β-silicon nitride (P6₃/m), Sr on the Si site by DFT-HSE06 (remark: a charge may not be stable) -> ZPL position for electron capture by a center of charge -1 3.53 eV, structural relaxation energy after a defect of charge -1 captures an electron 0.95 eV, average phonon energy ⟨ħω⟩ for electron trapping at a defect of charge -1 99 meV, lower-bound Huang-Rhys factor for capture of an electron by the defect with charge -1 9.7, classical CC-diagram barrier to nonradiative electron trapping by a defect of charge -1 1.74 eV, emission peak energy for radiative electron capture in charge state -1 2.58 eV